formula	system	theory	isotropic hyperfine parameter a for ¹¹B [MHz]	¹¹B anisotropic hyperfine constant b (A∥ = a + 2b) [MHz]	nuclear quadrupole coupling constant of ¹¹B [MHz]	atomic spin population (Voronoi partitioning) [electrons]
zinc-blende boron nitride	nitrogen-site carbon adjacent to nitrogen-site carbon, charge -1, spin 1/2, about C2v symmetry, nucleus: B with 3 N at 1.56 to 1.59 Å and 1 C at 1.61 Å, 1.61 Å from the atom with the most spin, mean of 2 alike	PBEsol on HSE06 geometries	35.4	7.44	-0.92	0.065